Simulation summary

Compound	Symmetry	Case	Method	Remark	Result
SiGe	P63/mmc	at 4.5 GPa	LDA	-	total DOS at the Fermi energy 0.313 states/eV per atom
PdNi3Ge4	Pm	at 15 GPa	GGA-PBE	-	total DOS at the Fermi energy 0.241 states/eV per atom
Mo$_{2}$NbW	Fm$\bar{3}$m	-	GGA-PBEsol	doubtful	total DOS at the Fermi energy 0.450 states/eV per atom; mean carrier speed at the Fermi energy 7.497 10⁵ m/s
C$_{2}$NbY	R$\bar{3}$m	-	GGA-PBEsol	-	total DOS at the Fermi energy 0.177 states/eV per atom; mean carrier speed at the Fermi energy 5.174 10⁵ m/s
CoNiSi2Ge2	R-3m	-	revTPSS	-	total DOS at the Fermi energy 0.199 states/eV per atom
SiTi	Fm$\bar{3}$m	-1% biaxial strain in the (001) plane	LDA	-	total DOS at the Fermi energy 0.275 states/eV per atom; mean carrier speed at the Fermi energy 3.459 10⁵ m/s; strain energy 3.281 meV atom⁻¹; mean in-plane normal stress in the tension-positive convention -3.488 GPa
SrZr3O6	P4/mmm	on the lattice of SrTi3O6	GGA-PBE	doubtful	total DOS at the Fermi energy 0.444 states/eV per atom
CGeNbSi	R3m	-	GGA-PBE	-	total DOS at the Fermi energy 0.582 states/eV per atom; mean carrier speed at the Fermi energy 4.486 10⁵ m/s
CoPd$_{2}$Si$_{6}$	Immm	-	GGA-PBE	-	total DOS at the Fermi energy 0.187 states/eV per atom
WNbS2Se2	P3m1	-	PBE+D3(BJ)	-	total DOS at the Fermi energy 0.487 states/eV per atom
ordered Si$_{0.5}$Sn$_{0.5}$	P6$_{3}$/mmc	-	MS2	-	total DOS at the Fermi energy 0.502 states/eV per atom; mean carrier speed at the Fermi energy 9.858 10⁵ m/s
NbO$_{4}$Ti	Cmmm	-	GGA-PBEsol	-	total DOS at the Fermi energy 0.635 states/eV per atom
N$_{2}$NbZr	P3m1	+1.5% shear strain between [1-100] and [0001]	GGA-PBE	-	total DOS at the Fermi energy 0.822 states/eV per atom; mean carrier speed at the Fermi energy 2.625 10⁵ m/s; strain energy 0.409 meV atom⁻¹; shear stress σ$_{s}$ 0.614 GPa
NbSi$_{2}$V	Cmmm	-	GGA-PBEsol	-	total DOS at the Fermi energy 0.655 states/eV per atom; mean carrier speed at the Fermi energy 4.921 10⁵ m/s
TlInNP	R3m	at 1.5 GPa	LDA	-	total DOS at the Fermi energy 0.185 states/eV per atom
ordered FeCuIn$_{0.5}$Al$_{0.5}$	P$\bar{6}$m2	-	GGA-PBE	-	total DOS at the Fermi energy 0.994 states/eV per atom; spin polarization near E$_{F}$ -64.57 %; maximum local spin moment 2.403 Bohr magnetons